Computed values

Calculations on trigonal Ru6Ir [P-3m1, trigonal] (+0.8% (10-10) biaxial strain) with r2SCAN yield a N(E) within ~0.4 eV of EF of 0.832 states/eV per atom, a ΔE vs. the undeformed cell of 3.503 meV atom⁻¹ and an average in-plane stress (σxx + σyy)/2 (tensile > 0) of 5.396 GPa. With PBEsol, we obtain for rhombohedral Co7NiSi8 [R3, rhombohedral] (-1.5% (0001) biaxial strain) an atomic volume of 10 A^3/atom. Calculations on orthorhombic Ti3VO8 [Cmmm, orthorhombic] with PBEsol (remark: doubtful) yield a N(E) within ~0.4 eV of EF of 0.289 states/eV per atom and a spin polarization around the Fermi energy of 83.76 %. With LAK, we obtain for PdNiGe2 [Pmn21] a N(E) within ~0.2 eV of EF of 0.290 states/eV per atom. With PBE, we obtain for monoclinic YAl3O6 [C2/m, monoclinic] (ε_biax = -3.6% in the (001) plane, all other strains zero) (remark: doubtful) an orientationally averaged effective hole mass (harmonic average) of 1.238 m0. With PBE+D3(BJ), we obtain for triclinic CrBr2 [P-1, triclinic] (+1% (001) biaxial strain) an orientationally averaged effective hole mass (harmonic average) of 2.229 m0, a maximum local spin moment of 3.391 Bohr magnetons, a ΔE vs. the undeformed cell of 0.686 meV atom⁻¹ and an average in-plane stress (σxx + σyy)/2 (tensile > 0) of 0.562 GPa. With PBE, we obtain for a nanosheet of GeSe a theoretical lowest direct band-gap energy E_dir of 2.483 eV. Calculations on tetragonal In2PAs [I-42d, tetragonal] ([001] axis strained uniaxially by +1.5%) with r²SCAN+D4 yield a ΔE vs. the undeformed cell of 1.059 meV atom⁻¹ and a stress along the uniaxial loading direction (positive for tension) of 0.859 GPa. Calculations on tetragonal Fe2Ni [I4/mmm, tetragonal] (Fmmm input geometry) with r2SCAN yield a theoretical Eg of 0.0 eV. Calculations on rhombohedral Mo2CrN3 [R32, rhombohedral] with PBE yield a N(E) within ~0.4 eV of EF of 0.627 states/eV per atom. Calculations on cubic Fe4GaS8 [F-43m, cubic] with PET-OMat-S (machine-learned potential) (remark: not the ground state) yield a vL (polycrystal) of 4.945 km/s, a transverse elastic wave velocity in the polycrystal of 2.866 km/s and a Debye temperature from elastic constants of 372.1 K. With PBE, we obtain for GaAlBN3 [P3m1] (at 2.5 GPa) an effective mass of electrons of 0.41 m0. Calculations on hexagonal GeSb4Te7 [P-3m1] with PBE0 (remark: doubtful: the step to a band edge, which was taken from another method's bands, may not hold here) yield a theoretical lowest direct band-gap energy E_dir of 0.824 eV. In experiments on FeSi (phase not stated), the saturation moment per atom is 0.1 μB (5 K, disordered alloy, per Fe atom, magnetisation measurements). With PBE, we obtain for cubic FeSi [F-43m, cubic] a magnetic moment of 0.5 μ_B/atom. With r²SCAN+D3(BJ)-ATM, we obtain for trigonal MoNbS2Se2 [P3m1, trigonal] a N(E) within ~0.2 eV of EF of 0.450 states/eV per atom. With MACE-MPA-0 (machine-learned potential), we obtain for trigonal AuCuSn2 [P-31m, trigonal] a heat of formation of -0.1 eV/atom.